First-principles data

r2SCAN+rVV10 gives CuTiSbS4 (P4122) a ρ of 4.33 g/cm3, a signed distance to the hull of all other phases (positive above) of 11 meV per atom and an energy of cohesion of 4.29 eV atom⁻¹. r2SCAN predicts that LiMgHfNbO6 (R3) has a calculated E$_{gap}$ of 4.3 eV.